Simulation summary

transition-state theory on r2SCAN+rVV10 with PBEsol's prefactor gives a single bismuth adatom at an A-type step, with its square microfacet, on Rh(111) (remark: this method missed its lab check on barriers; the slab's magnetism may be an artefact) a rate per path of hopping along the step's foot (25 °C) of 85000 s⁻¹, a rate per path of hopping along the step's foot (100 °C) of 2.6e+06 s⁻¹, a rate per path of hopping along the step's foot (250 °C) of 1.2e+08 s⁻¹ and a rate per path of hopping along the step's foot (400 °C) of 1.1e+09 s⁻¹.
transition-state theory on RPBE with r2SCAN+rVV10's prefactor predicts that a single Mg adatom at a close-packed step of Ir(100) (remark: the same calculation in r2SCAN+rVV10 missed its lab check on barriers) has a rate per path of hopping along the step's foot (25 °C) of 990000 s⁻¹, a rate per path of hopping along the step's foot (100 °C) of 2.2e+07 s⁻¹, a rate per path of hopping along the step's foot (250 °C) of 7.7e+08 s⁻¹ and a rate per path of hopping along the step's foot (400 °C) of 5.5e+09 s⁻¹.
transition-state theory on RPBE with PBEsol's prefactor predicts that an isolated Ir atom adsorbed at the B-type ledge of Hf(0001) (triangular microfacet geometry) (remark: the same calculation in r2SCAN+rVV10 missed its lab check on barriers; the adatom is metastable, as it's lower once it enters or rearranges the surface) has a rate per path of hopping along the step's foot (25 °C) of 2.7e+08 s⁻¹, a rate per path of hopping along the step's foot (100 °C) of 1.6e+09 s⁻¹, a rate per path of hopping along the step's foot (250 °C) of 1.2e+10 s⁻¹ and a rate per path of hopping along the step's foot (400 °C) of 3.6e+10 s⁻¹.